DFT results

Crystal & Symmetry & Case & Theory & Density of states within about 0.2 eV of the Fermi level [states/eV per atom] & Mean Fermi velocity [10⁵ m/s] \\
\hline
TaPt & Cmcm & (010) in-plane biaxial strain of -3% & DFT (LDA) & 0.925 & 4.103 \\